{"formula": "MnFeCo2Ni4", "sg": "Pmm2, orthorhombic", "case": "under uniaxial strain of +0.5% in the [001] direction", "xc": "PBEsol", "longest Co–neighbour distance in the first coordination sphere [Å]": 2.489, "avg. transverse strain εT [%]": -0.173}
{"formula": "Pd2PtCo3O6", "sg": "C2/m, monoclinic", "case": "(010) plane strained biaxially by -0.75%", "xc": "PBEsol", "longest Co–neighbour distance in the first coordination sphere [Å]": 1.887, "strain perpendicular to the (010) plane [%]": 0.702}
{"formula": "RuRhCo2Al4", "sg": "Pmm2, orthorhombic", "case": "under uniaxial strain of +0.5% in the [001] direction", "xc": "PBEsol", "longest Co–neighbour distance in the first coordination sphere [Å]": 2.923, "avg. transverse strain εT [%]": -0.117}
{"formula": "TiMoCoAl", "sg": "Pmmm", "case": "-1.5% biaxial strain in the (010) plane", "xc": "PBE", "longest Co–neighbour distance in the first coordination sphere [Å]": 3.157, "strain perpendicular to the (010) plane [%]": 1.398}